Simulation summary

[LAK on r2SCAN geometries] amorphous Ga2O3, O atom (of a hydroxyl; neighbours Ga at 1.96 Å (which has 4 O), Ga at 2.15 Å (6 O), Ga at 2.25 Å (5 O); H at 0.979 Å; 0.98 Å from the defect) at interstitial H (charge +1; as a hydroxyl; nearest metals Ga at 2.5 Å, Ga at 2.7 Å, Ga at 2.8 Å, Ga at 2.8 Å and Ga at 2.8 Å) (remark: such values missed their lab check; a learned potential made the glass): quadrupole coupling C_Q of ¹⁷O = -5.53 MHz, field-gradient asymmetry η = 0.41
[r²SCAN] wurtzite GaN alloyed with Ca and Ti at 4.17% and 4.17% of the cation sites, respectively, stress-free, one quasi-random Ga44Ca2Ti2N48 cell, single domain (remark: the same calculation in r2SCAN+rVV10 missed its lab check): piezoelectric constant d33 = 3.2 pm/V, piezoelectric constant d31 = -1.6 pm/V, piezoelectric constant d15 = -3.1 pm/V, piezoelectric constant d33,f of a clamped film (along c) = 2.33 pm/V
[r2SCAN-D4//ωB97X-D3(BJ)] gas-phase negative ion formation via e⁻ + GeH3 → GeH2⁻ + H (remark: not checked against measurements): thermochemical threshold energy at 0 K = 1.31 eV
[optB88-vdW//r2SCAN+rVV10] clean TiN(100) surface, reaction Ru(EtCp)2 → C14H17Ru* + H* (by C-H scission, on the surface's metal atoms; Ru(EtCp)2 = bis(ethylcyclopentadienyl)ruthenium) at a full inhibitor layer of dichlorodimethylsilane (bound by SiMe2Cl2 → SiC2H6Cl* + Cl*; 1.7 per nm²), less one molecule per cell,, 1.78 nm² cell (remark: not checked against measurements; its electronic state is in doubt; other bonds change too): reaction energy (from the separated reactants to the adsorbed products) = -0.35 eV
[r2SCAN+rVV10] a-Si3N4, one He atom, at one cell's lowest site, centred 2.61 Å from the nearest atom of the undisturbed glass, closest contact He to N 2.63 Å, at rest (remark: a learned potential made the glass): harmonic wavenumber of the guest with the glass held still (highest mode) = 340 cm-1, harmonic wavenumber of the guest with the glass held still (2nd highest mode) = 290 cm-1, harmonic wavenumber of the guest with the glass held still (3rd highest mode) = 110 cm-1
[LDA on r2SCAN+rVV10 geometries] polar o-phase (Pca21) HfO2 (001) film with 3 layers of metal ions and vacuum on both sides, polar axis c, with 1 × (OH⁻ added on the positive face and H⁺ added on the negative face) per 26 Å² cell (remark: not checked against measurements): surface energy (mean of both faces, relative to the crystal and free H2O at 0 K) = 1.36 J/m², energy relative to the bulk monoclinic (P21/c) phase and free H2O at 0 K = 787.6 meV per cation, energy of the crystal that it was cut from relative to the bulk monoclinic (P21/c) phase = 48.6 meV per cation, energy change from the bare film (per pair of charges put on the faces, taking up H2O, negative if favorable) = -3.909 eV
[PBEsol (partly with r2SCAN force constants) + T-matrix and Boltzmann transport] wurtzite ZnO (P63mc, hexagonal), As-for-Zn substitution (As_Zn), charge +1, no free-carrier scattering, 1e20 defects/cm³, averaged over directions (remark: the same calculation in r2SCAN missed its lab check on dopants that give free carriers; the defect's scattering is probably a little low; rough, as an atom is too loosely held to be harmonic; rough, as it relaxed to another structure than r2SCAN's; that move may be an artifact of one k-point): lattice thermal conductivity at 200 K = 21.9 W/(m K), lattice thermal conductivity at 400 K = 14.6 W/(m K), lattice thermal conductivity at 600 K = 10.6 W/(m K)
[B2GP-PLYP-D3(BJ)//ωB97X-D3(BJ)] gas-phase negative ion formation via e⁻ + RhCl2(NH2) → RhCl(NH2)⁻ + Cl (remark: not checked against measurements; a ground state's spin is unsure): thermochemical threshold energy at 0 K = 0.60 eV
[a collision-limit estimate on ωB97M(2)//PBE0-D3(BJ)] gas-phase reaction Cu(acac)(C2H4) → Cu(acac) + C2H4, acac: acetylacetonato (remark: not checked against measurements): log10 of an upper bound on the high-pressure rate constant in s⁻¹ (200 °C) = -0.5, log10 of an upper bound on the high-pressure rate constant in s⁻¹ (300 °C) = 2.8, log10 of an upper bound on the high-pressure rate constant in s⁻¹ (400 °C) = 5.0
[LAK on r2SCAN geometries] amorphous indium-gallium oxide (2:1 In:Ga), In atom (bonded to 6 O; 3.57 Å from the defect) at interstitial H (charge +1; as a hydroxyl; nearest metals Ga at 2.5 Å, Ga at 2.6 Å, Ga at 2.6 Å, In at 2.8 Å and In at 2.9 Å) (remark: such values missed their lab check, which had only other elements; a learned potential made the glass; the sign means little, as η is near 1): quadrupole coupling C_Q of ¹¹⁵In = -239 MHz
[GGA-PBEsol] sapphire (Al2O3), interstitial Ga atom (Ga_i), in the lowest form on its migration path (remark: a rival form or path lies close; not checked against measurements): relaxation volume (charge +1, Fermi level at the valence band top) = 22.5 Å³, relaxation volume (charge +1, Fermi level at the conduction band bottom) = 30.7 Å³
[CCSD(T)//PBE0-D3(BJ)] gas-phase reaction Ta(NEt)(NH2)3 → Ta(NEt)(NH2)2 + NH2 (remark: not checked against measurements): bond dissociation enthalpy at 298 K = 422.9 kJ/mol
[r2SCAN with spin–orbit coupling + Boltzmann transport with a constant relaxation time] intermetallic Mg3Ni2Ga (Fd-3m, cubic), r2SCAN structure (remark: the same calculation in r2SCAN missed its lab check on Hall coefficients for a constant mean free path): ordinary weak-field Hall coefficient at 295 K (negative if electron-like) = -0.131 ×10⁻¹⁰ m³/C
[r2SCAN+rVV10] polar orthorhombic (space group No. 29) Hf0.5Zr0.5O2 with Si on 3.12% of cation sites and uncompensated V_O on 1.56% of the O sublattice, stress-free, one quasi-random Zr16Hf15SiO63 cell, uniform polarization reversal through the tetragonal structure (remark: this method missed its lab check; real films switch at far lower fields): intrinsic coercive field from the path's steepest slope (forward) = 9.8 MV/cm, intrinsic coercive field from the path's steepest slope (backward) = 7.6 MV/cm
[LAK on r2SCAN geometries] amorphous InGaZnO4, Zn atom (bonded to 4 O; 3.64 Å from the defect) at interstitial H (charge -1; as a hydroxyl; nearest metals Zn at 2.3 Å, Zn at 2.5 Å, Zn at 2.6 Å, In at 2.7 Å and Ga at 3.3 Å) (remark: such values missed their lab check; a learned potential made the glass; it may ionize in a larger cell; metals trap two of the electrons, and in HSE06 such forms are almost never as stable as charge +1): quadrupole coupling C_Q of ⁶⁷Zn = 17.1 MHz
[HSE06 on r2SCAN geometries] a-InGaZnO (In:Ga:Zn = 1:1:2), O atom (bonded to 4 Zn; 2.18 Å from the defect) at an O vacancy (charge 0; the missing O was bonded to 1 In, 1 Ga and 2 Zn; nearest metals Zn at 1.6 Å, In at 1.9 Å, Zn at 2.3 Å, Ga at 2.5 Å and Zn at 3.2 Å) (remark: such values missed their lab check; a learned potential made the glass; it may ionize in a larger cell; includes a lasting rearrangement of the glass): quadrupole coupling C_Q of ¹⁷O = 1.62 MHz
[harmonic transition-state theory on r2SCAN+rVV10//rev-vdW-DF2] the reaction ZrCl4* + Si* → ZrCl3* + SiCl* on Si-terminated ZrSi2(021) (axes c < a < b) (remark: the same calculation in rev-vdW-DF2 missed its lab check on barriers): log10 of the forward rate constant in s⁻¹ (200 °C, per site at unit coverages) = 5.1, log10 of the forward rate constant in s⁻¹ (300 °C, per site at unit coverages) = 6.4, log10 of the forward rate constant in s⁻¹ (400 °C, per site at unit coverages) = 7.3, log10 of the backward rate constant in s⁻¹ (300 °C, per site at unit coverages) = 2.4
[r2SCAN+rVV10] bare Si(100), with buckled dimers (p(2×2)), band of the Si-Si stretch of Si bonded to three C and Si (mixed with the motion of the slab's own bonds; one mode per cell) at the reacting site after the step SiMe3Cl → SiMe3* + Cl*, 1.2 nm² cell (remark: the product may have lower forms): harmonic wavenumber = 458 cm-1, harmonic wavenumber with D in place of H = 447 cm-1
[ωB97M-V//r2SCAN+rVV10 with a CCSD(T) cluster correction] otherwise H-covered 4H-SiC(0001), reaction BH2* → BH* + H* (decomposition of an adsorbed fragment; the group's H moves to a surface Si atom that is two bonds from its site) at two neighbouring top atoms (Si-BH2 and bare Si), 0.98 nm² cell (remark: r2SCAN+rVV10 missed its lab check on barriers): activation barrier = 0.71 eV, reverse barrier = 0.30 eV
[HSE06 ΔSCF] orthorhombic Hf0.5Zr0.5O2(100) on amorphous SiO2, Si atom (bonded to 3 O at 1.60 to 1.64 Å and 1 Si at 2.42 Å; 1.3 Å from the defect's centre; 3.5 Å into the amorphous SiO2 from the interface) at an O vacancy (charge 0; 3.3 Å into the amorphous SiO2 from the interface) in a stack (remark: atoms' shifts narrowly missed their lab check; one small model of the interface; the alloy is an ordered stand-in; the frozen core made Si's shifts 12% too large in test molecules): core-level Si 2p binding-energy shift (relative to the mean line inside the amorphous SiO2 without the defect) = -0.49 eV
[r2SCAN-D4//ωB97X-D3(BJ)] reaction Si(SH)4(g) → Si(SH)3(g) + SH(g) (remark: not checked against measurements): bond dissociation energy at 0 K = 3.50 eV
[r2SCAN on r2SCAN+rVV10 geometries] hydroxylated α-cristobalite SiO2(101) (single silanols, 4.9 OH/nm²), O atom (in C4H12NO3Si; bonded to H and O; donating an H bond to O) of the adsorbed product of the step O-SiMe2(NMe2)* + O3 → O-SiMe(NMe2)(CH2-OOOH)* (earlier: SiMe2(NMe2)2 binds at O-H and loses NMe2 as HNMe2), coverage 0.61 per nm² (remark: the product may have lower forms): Bader charge of O (ground state) = -0.62 e
[GGA-PBEsol] O vacancy in an O-enriched stack of monoclinic HfO2(010) between Mo(110) electrodes, 5.6 extra O per nm², 1.9 Å from the electrode's outer plane at interface 1, at a site bonded to 2 Hf + 1 Mo, 9.4×10¹³ per cm² (remark: one site in one model; not checked against measurements): formation energy at the electrode's Fermi level (against O2 molecules) = 4.82 eV, scavenging energy to move this site's O into the electrode (negative if favourable) (between the electrode's inner atoms) = 3.85 eV, energy to move this site's O to the nearer interface (negative if favourable) = 1.04 eV
[r2SCAN+rVV10] clean Ir(111), N atom (in H3N2; bonded to H and N, and to 2 Ir of the surface) of the adsorbed product of the step N2H4 → NHNH2* + H* (N2H4 dissociates at a bond to H), coverage 0.98 per nm² (remark: the product may have lower forms): bond length N-H = 1.02 Å, bond length N-N = 1.44 Å, bond length N-Ir (to the surface) = 2.10 Å, height above the adsorbate-free surface's top heavy atom = 1.7 Å
[rev-vdW-DF2] SiCl2N(C(CH3)(NCH(CH3)2))(CH(CH3)2) on a CoSi2(110) surface with Co and Si atoms in its terminating layer: net Bader charge on the adsorbate = -0.38 e, work function change on adsorption (one adsorbate per 1.62 nm²) = -0.98 eV, highest harmonic wavenumber of the adsorbate = 3078 cm-1
[rev-vdW-DF2] Ta(CH3O)4 on N-terminated ε-TaN(10-11): net Bader charge on the adsorbate = -0.57 e, work function change on adsorption (one adsorbate per 1.12 nm²) = -1.10 eV, highest harmonic wavenumber of the adsorbate = 3020 cm-1
[B2GP-PLYP-D3(BJ)//ωB97X-D3(BJ)] gas-phase ion-pair dissociation e⁻ + MoSCl2 → MoCl2⁺ + S⁻ + e⁻ (remark: not checked against measurements; spin-contaminated): thermochemical threshold energy at 0 K = 11.32 eV
[optB88-vdW//rev-vdW-DF2] NH2NH adsorbed on Ru(0001) precovered with 1.3 (EtCp) per nm², 1.59 nm² cell (remark: the same calculation in rev-vdW-DF2 missed its lab check on clean surfaces; the clean surface's cell may differ in width): change in adsorption energy from the clean surface (positive if weaker) = 0.22 eV
[r2SCAN+rVV10//rev-vdW-DF2] the reaction Co(acac)3(g) + Al(CH3)3(g) → CoAl(s) + 4 CH3CCH(g) + 6 CO(g) + 7 H2(g), acac: acetylacetonate (remark: this method missed its lab check, putting depositions too far uphill): electronic reaction energy = 18.72 eV, reaction free energy with each gas at 1 bar (200 °C) = 6.28 eV, reaction free energy with each gas at 1 bar (300 °C) = 4.12 eV, reaction free energy with each gas at 1 bar (400 °C) = 1.96 eV
[r2SCAN+rVV10] amorphous SiOₓ with x = 1.75 (modelled as Si40O70), reaction Si-O + NH3 → Si-NH2 + H-O of one molecule with one Si-O bond, at one 1.63 Å bond picked as typical, with the attacked Si bonded to 3 O and 1 Si, and the leaving O to 2 Si at an angle of 147° to the bond (remark: the glass is a bond-switching model; other bonds change too; the attacked bond doesn't fully break): zero-point correction to the reaction energy (from the free gas and the empty glass) = 0.14 eV
[HSE] zinc blende SiGe, C-vacancy pair (C_Si–V_Si), an ordered alloy, charge -1, spin 1/2, about Cs symmetry, nucleus: Si with 4 Ge at 2.39 to 2.50 Å, 4.29 Å from the atom with the most spin, mean of 2 alike (remark: the ground state is unsure; may be spin-contaminated): net spin on the atom (in its Voronoi cell) = -0.026 electrons, net s spin on the atom (in its PAW sphere) = -0.001 electrons, net p spin on the atom (in its PAW sphere) = -0.006 electrons, net d spin on the atom (in its PAW sphere) = -0.001 electrons
[r2SCAN+rVV10 with HSE06 band edges] zinc blende AlSb, interstitial W atom (W_i) (remark: a lower state may be missing; spin-orbit coupling matters here, and is left out; less sure for a partly filled d or f shell; a charge may not be stable): transition level above valence band (+2/+1) = 0.21 eV, transition level below conduction band (+2/+1) = 1.55 eV, transition level above valence band (0/-1) = 1.74 eV, transition level below conduction band (0/-1) = 0.01 eV